Computed values

Cr2SnO6 (space group P42/mnm)
functional: r²SCAN
ΔE_f: -2.01 eV per atom

LiTcO2F4 (space group P-421m)
functional: r2SCAN+rVV10
magnetic moment per atom: 0.00 μB/atom